Computed values

chalcopyrite zinc silicon nitride; r2SCAN+rVV10; K0 221 GPa
orthorhombic Li4GeSe4 in Pnma; r2SCAN+rVV10; K0 31 GPa
RbLaSe2 in R-3m; r2SCAN+rVV10; K0 36 GPa
tetragonal Mg3CdZn2As4 in P4_2mc; r2SCAN; K0 56 GPa
tetragonal NaLiMg4GaAlTe8 in P-42m; r2SCAN+rVV10; K0 34 GPa
orthorhombic Mg2Cr3N5 in Cmc2_1; r2SCAN; K0 163 GPa
orthorhombic W2Fe7Ga3 in Immm; r2SCAN; K0 168 GPa
monoclinic Cr4C3 in C2/m; PBEsol; K0 230 GPa
hexagonal ZrTiMnAl3 in P6_3mc; r2SCAN; K0 113 GPa
KMn2Fe8GaAs4 in P4/m; r2SCAN; K0 87 GPa
orthorhombic NaMg2InTe4 in Pmn2_1; r2SCAN+rVV10; K0 32 GPa
rhombohedral In3SbTe4 in R-3m; r2SCAN+rVV10; K0 45 GPa
rhombohedral Ti2Cu2P3 in R-3m; r2SCAN; K0 140 GPa
GdBi23TeSe29S6 in Cm; r2SCAN+rVV10; K0 28 GPa
2H-barium nickelate; r2SCAN; K0 99 GPa
tetragonal Li2GaRhTi2O8 in P4_32_12; r2SCAN; K0 133 GPa
tetragonal Hf5Re3Hg3 in I4mm; r2SCAN; K0 141 GPa
orthorhombic K3TlSnO2F4 in Aea2; r2SCAN+rVV10; K0 49 GPa
tetragonal Li3NbO4 (lithium orthoniobate) in I-42m; r2SCAN; K0 65 GPa
rhombohedral La4PdCu2Si3HCl in R3m; PBEsol; K0 76 GPa
tetragonal Cu4AgAu3 in I4/mmm; r2SCAN; K0 151 GPa
FeSiO3 in P21/c; r2SCAN; K0 97 GPa [expt.: bulk modulus 100 GPa (clinoferrosilite P21/c, isothermal, pressure derivative fixed at 4.3)]
monoclinic Ni4O3 in P2/m; r2SCAN; K0 186 GPa
triclinic Ni19FeO20 in P-1; r2SCAN+U; K0 211 GPa
orthorhombic PbTiSnO6 in Pca2_1; r2SCAN+rVV10; K0 182 GPa
orthorhombic SrCa(CO3)2 in Pmc2_1; r2SCAN; K0 76 GPa
monoclinic Ta8N13 in C2/m; r2SCAN; K0 234 GPa
triclinic Cs11Sb3O13 in P1; r2SCAN; K0 18 GPa
AgNb3S6 in P63/mcm; r2SCAN; K0 62 GPa
La7Sc8ThO24 in P-1; r2SCAN; K0 167 GPa
NiAl3V4O16 in P-1; r2SCAN+U; K0 113 GPa
trigonal CuTi6N3S6 in P-31m; r2SCAN; K0 102 GPa